Simulation summary

With scalar-relativistic r2SCAN, we obtain for a two-atom system of uncharged Ni and Pd in free space (unrestricted formalism, lowest electronic state obtained) a N↑ − N↓ at 0.8 Å separation of 0.00, a N↑ − N↓ at 0.9 Å separation of 0.00, a N↑ − N↓ at 1 Å separation of 0.00, a N↑ − N↓ at 1.3 Å separation of 0.00, a N↑ − N↓ at 1.4 Å separation of 0.00 and a N↑ − N↓ at 1.5 Å separation of 2.
With optB88-vdW//r2SCAN+rVV10, we obtain for the reaction aniline → C6H6N* + H* (by C-H scission, with the H going to the surface's O) on W(110) surface covered by half a monolayer of oxygen on triply coordinated sites in a (2×1) pattern (slab cell with a surface area of 1.13 nm²) (remark: r2SCAN+rVV10 missed its lab check on barriers) an E_a from the adsorbed state of 1.31 eV and a transition-state energy relative to the separated reactants of 0.01 eV.
With r2SCAN, we obtain for Mo (Im-3m) (stretched along [211], otherwise unconstrained) a transverse strain perpendicular to the loading direction and to [01-1] at 15% tensile strain of -3.3 %, a transverse strain perpendicular to the loading direction and to [01-1] at 17.5% tensile strain of -3.5 %, a transverse strain perpendicular to the loading direction and to [01-1] at 20% tensile strain of -3.6 %, a transverse strain perpendicular to the loading direction and to [01-1] at 21.2% tensile strain of -3.6 % and a transverse strain perpendicular to the loading direction and to [01-1] at 22.5% tensile strain of -3.1 %.
Calculations on NH2 adsorbed on fluorinated monoclinic HfO2(-111), with 18.3 F per nm² (coverage 0.76 per nm², intact) with rev-vdW-DF2//r2SCAN+rVV10 (remark: not checked against measurements; the surface is metastable, as it has a lower form; a bond of the surface opens) yield an E_ads (negative for stable adsorption) of -1.04 eV.
Calculations on the gas-phase reaction CH3CHCHC(CH3)O → CH3C(O)CHCHCH2 + H with RPBE//PBE0-D3(BJ) (remark: not checked against measurements) yield a reaction enthalpy at 298 K of 322.9 kJ/mol.
Calculations on the inclusion of four hexagonally stacked layers on (111) in AlN (F-43m) (both faces together) with PBEsol on r2SCAN geometries (remark: not checked against measurements) yield a fault energy per unit area of -300 mJ/m².
With r2SCAN with semicore states, we obtain for a Zn atom (bonded to 4 O at 1.90 to 2.21 Å) in amorphous InGaZnO₄ with a low mass density of 5.24 g cm⁻³ (defect-free quenched configuration #1) (remark: such values missed their lab check; a learned potential made the glass; the sign means little, as η is near 1) a ⁶⁷Zn quadrupole coupling constant (C_Q) of 26.5 MHz.
With DD-PBE0 on HSE06 geometries, we obtain for C on Si's site next to a vacancy of Si in zinc-blende SiGe (F-43m) (an ordered alloy, charge +1, spin 1/2, about Cs symmetry, nucleus: Ge with 3 Si at 2.40 to 2.43 Å, 4.16 Å from the atom with the most spin) (remark: sensitive to the k-mesh; the isotropic part lacks core polarization) an isotropic ⁷³Ge hyperfine constant of -64.2 MHz and a ⁷³Ge dipolar hyperfine constant T (A∥ = a_iso + 2T) of -7.71 MHz.
Calculations on bond scission in AlH(CH₃)₂* to give AlH(CH₃)* and CH₃* on Al-terminated θ-CuAl₂(001) with a pre-existing acac adlayer of 2.2 ligands per nm² (1.83 nm² cell, acac: acetylacetonate) with rev-vdW-DF2 (remark: the layer has a lower arrangement that the search missed; the surface itself rearranges; counts from the reactant's rearranged layer) yield a TS Al···C distance (bond cleavage) of 2.58 Å, a rigid-slab imaginary frequency at the first-order saddle point, given as a positive number of 84 cm⁻¹, a Q_ads^TS (Bader, net) of -0.49 e and a zero-point energy correction to the forward activation energy of -0.01 eV.
Calculations on the reaction Ge-H* + PH3 → Ge-PH2* + H2 on Ge(100)-(2×1):H with one H per dimer atom (slab cell with a surface area of 1.28 nm²) with optB88-vdW//r2SCAN+rVV10 (remark: not checked against measurements) yield a ΔE_rxn (separated reactants → adsorbed products) of -0.45 eV, a reaction energy to the fully separated products, referenced to the separated reactants of -0.41 eV and a desorption energy E_des of the gas-phase product of 0.04 eV.
With optB88-vdW//rev-vdW-DF2, we obtain for the elementary step CH₃OH* → CH₃O* + H* at the Co/Si-terminated (100) surface of CoSi (remark: not checked against measurements) a reaction energy relative to isolated adsorbed species, without coadsorbate interactions of -0.46 eV.
Calculations on monoclinic ZrO₂, space group P21/c, doped with lanthanum (6.25% of cation sites) and containing 1.56% compensating oxygen vacancies (in-plane lattice fixed to the polar phase's (001) plane at +3% biaxial strain, most stable orientation of this phase, one Zr₃₀La₂O₆₃ special quasirandom structure) with PBEsol (remark: not checked against measurements) yield a calculated band gap E_g (counting any defect levels) of 3.5 eV.
Calculations on the aqueous cleavage of the Si-O bond of Si(OH)3-OB(OH)3⁻ (a cluster model of borosilicate glass) by H3PO4 (3 further explicit waters, etchant at 1 mol/L, associative path) with r2SCAN-D4/SMD//B3LYP-D4 (remark: this method missed its lab check; the change with temperature is unreliable) yield a base-10 logarithm of the per-bond Eyring rate in s⁻¹ at 80 °C and an etchant concentration of 1 mol L⁻¹ of 4.2 and a base-10 logarithm of the per-bond Eyring rate in s⁻¹ at 160 °C and an etchant concentration of 1 mol L⁻¹ of 5.1.
With ωB97M-V//ωB97X-D3(BJ), we obtain for gaseous RhCp(CO)(CNMe) (name: carbonyl(cyclopentadienyl)(methyl isocyanide)rhodium) a C 2p contribution to the orbital from which the electron is removed in vertical ionisation of 52 %, a Rh 4d contribution to the orbital from which the electron is removed in vertical ionisation of 35 %, a N 2p contribution to the orbital from which the electron is removed in vertical ionisation of 5 %, an O 2p contribution to the orbital from which the electron is removed in vertical ionisation of 5 % and a hole-orbital RMS radius (vertical ionisation) of 2.1 Å.
Calculations on W_In with added H near the a-HfO₂/a-In₃GaZn₂O₈ interface (at a depth of 1.3 Å in amorphous In₃GaZn₂O₈ from interface 1) with r2SCAN (remark: one site in one model; includes a wider rearrangement of the stack; its depth differs with its charge; not checked against measurements) yield a passivation reaction energy referenced to H₂ molecules, with the Fermi level at mid-gap of amorphous In₃GaZn₂O₈ (negative = exothermic) of -1.25 eV.
Calculations on the reaction SiClF2* → SiClF* + F* on Si-terminated Mo5Si3(110) with r2SCAN+rVV10//rev-vdW-DF2 (remark: the same calculation in rev-vdW-DF2 missed its lab check) yield a forward barrier E_a,fwd, referenced to the adsorbed reactant of 0.61 eV.
Calculations on yttrium- and germanium-doped Pca2_1 HfO₂ with the two dopants on 12.5% and 6.25% of the cation sites respectively and 3.12% of the O sites vacant for charge compensation (stress-free, Hf₂₆Y₄Ge₂O₆₂ SQS supercell, one configuration) with r2SCAN+rVV10 yield an effective coordination number (ECN) of Y of 6.8, a mean Y bond length of 2.280 Å, an effective coordination number (ECN) of Hf of 6.4, a mean Hf bond length of 2.122 Å, an effective coordination number (ECN) of Ge of 4.4 and a mean Ge bond length of 1.826 Å.
Calculations on the fcc Ir Σ9 (221)[1-10] symmetrical tilt grain boundary containing C (interstitial segregant, 1.13 atoms/nm² of boundary) with r2SCAN yield a nearest-neighbour C–Ir spacing (minimum) of 2.02 Å, a Bader charge q_B of the C impurity of -0.55 e and an additional expansion perpendicular to the boundary plane vs. the clean boundary of 0.04 Å.
With scalar-relativistic r2SCAN, we obtain for a two-atom system of uncharged Ca and Ru in free space (unrestricted formalism, lowest electronic state obtained) a ⟨S**2⟩ at r = 0.6 Å of 0.00, a ⟨S**2⟩ at r = 0.7 Å of 0.00, a ⟨S**2⟩ at r = 0.8 Å of 0.00, a ⟨S**2⟩ at r = 0.9 Å of 0.00, a ⟨S**2⟩ at r = 1 Å of 0.00 and a ⟨S**2⟩ at r = 1.1 Å of 0.00.
With PBE0-D3(BJ)//ωB97X-D3(BJ), we obtain for the gas-phase oxidative addition Pt(CH3)2(cod) + NH3 → PtH(CH3)2(NH2)(cod) (cod: 1,5-cyclooctadiene) (remark: the same calculation in ωB97M-V missed its lab check on transition metals' reaction enthalpies; the path may end in a higher isomer of the product) an enthalpy of reaction at 298 K of 131.9 kJ/mol.
Calculations on perovskite-type LaScO₃ (biaxially strained (111) film, ε = -2%, space group P21/c, pseudo-cubic frame with a ≤ b ≤ c) with PBEsol (remark: not checked against measurements) yield a unit cell parameter a of 3.972 Å, a b-axis lattice constant of 4.015 Å, a c-axis length of 4.015 Å, a V per formula unit of 63.96 Å^3, a mean octahedron–anion–octahedron bond angle of 148.1 deg and a maximum angular distortion of the unit cell from 90° of 1.9 deg.
Calculations on an iodine interstitial (Iᵢ) in Cu (Fm-3m) (most stable site, I takes a site of Cu and pushes that atom out, I next to 13 Cu, host Cu displaced off the lattice sites, I taken from I2 gas) with r2SCAN (remark: not checked against measurements; the small cell strains the interstitial, raising its energy) yield a heat of solution without zero-point correction of 6.29 eV and a dissolution energy including zero-point vibrational energy of 6.31 eV.
With r2SCAN+rVV10, we obtain for a free-standing (111) slab of polar orthorhombic (Pca21) ZrO₂ with 5 cation layers (polar c axis, bare surfaces) (remark: not checked against measurements) a polar displacement at the film center normalized to the bulk value (along the bulk polar direction) of 77 %, a magnitude of the cation off-centring relative to the anions, parallel to the surface, at the centre of the film of 0.223 Å and a relative cation–anion displacement at the centre of the film (positive for cations shifted towards the positive surface) of 0.070 Å.
With r2SCAN, we obtain for a single Cu impurity in phosphosilicate glass at 1 P : 8 Si (for q = +1, averaged over cells with only the lowest-energy site of each counted) (remark: the glass is a bond-switching model) a Cu Bader charge of 0.76 e and a net spin moment of 0 μ_B.